Simulation summary

[HISS] ZrTiAs [I4/mmm], (100) surface, 5.6 Å film: WF = 3.67 eV
[PBEsol] Y4AuCu2Zn [R-3m], (10-10) surface, 7.1 Å film: WF = 3.18 eV